We ran SevenNet-l3i5 (machine-learned potential) on tetragonal Ca2NiAuN (P4/mmm) and found that its isotropic shear modulus μ (Hill approximation) is 28.78 GPa, its Young's modulus (Voigt–Reuss–Hill average) is 74.95 GPa, its c11 is 91.39 GPa, its c12 is 25.87 GPa, its c13 is 42.47 GPa and its c33 is 216.6 GPa.
When orthorhombic LiZrNO (Pmmn) is calculated with r2SCAN, the largest normal-mode wavenumber at the simulation cell's Brillouin-zone center is 607.1 cm-1.
When orthorhombic SrRh2GeAs (Fmm2) is calculated with r2SCAN, the lattice constant a is 5.879 Å, the unit-cell edge length b is 5.874 Å, the unit cell dimension c is 11.13 Å, the density is 7.623 g cm⁻³, the average distance from each atom to its closest neighbor is 2.611 Å and the mean Sr–neighbor distance (20 nearest neighbors) is 3.528 Å.
When monoclinic RhNiAl2 (Cm) is calculated with optB88-vdW, the volume per atom is 13.4 A^3/atom.